Simulation summary

## La2FeAlO6 (I4/m)
DFT-PBEsol results
remark: not the ground state
lattice parameter a: 5.412 Å
lattice constant c: 7.756 Å

## ZrNbMoIr (F-43m), Sn at the Nb position (Sn_Nb), 25% Sn substitution
DFT (r2SCAN) results
lattice parameter a: 6.505 Å
mean dopant-site bond length (CN = 8): 2.854 Å
atomic volume change ΔΩ/Ω0: 0.890 %

## In2GaAlTe4 (I-42m)
DFT-PBEsol results
lattice parameter a: 8.292 Å
lattice constant c: 6.676 Å

## V6IrGa (Pm-3), Li substituting for Ga, 1 in 4
DFT (r2SCAN) results
lattice parameter a: 4.746 Å
mean dopant-site bond length (CN = 12): 2.663 Å
atomic volume change ΔΩ/Ω0: -0.321 %

## β-strontium orthosilicate, In at the Si position (In_Si), substitution level 1/4
DFT (r2SCAN) results
lattice parameter a: 5.777 Å
unit-cell edge length b: 7.250 Å
lattice constant c: 11.21 Å
mean dopant-site bond length (CN = 4): 2.034 Å
atomic volume change ΔΩ/Ω0: 6.364 %

## Sc4Zn (I4/mmm), Ga at the Zn position (Ga_Zn), substitution level 1/5
DFT (r2SCAN) results
lattice parameter a: 3.274 Å
lattice constant c: 21.09 Å
mean dopant-site bond length (CN = 8): 2.882 Å
atomic volume change ΔΩ/Ω0: -0.017 %

## Co2FeSi (Fm-3m)
DFT (r2SCAN) results
lattice parameter a: 5.599 Å
expt.: a = 5.64 Å (Heusler)

## Hf2Si (dihafnium silicide) (I4/mcm), Ni at the Hf position (Ni_Hf), 25% Ni substitution
DFT (r2SCAN) results
lattice parameter a: 6.260 Å
lattice constant c: 5.150 Å
mean dopant-site bond length (CN = 15): 3.062 Å
atomic volume change ΔΩ/Ω0: -9.312 %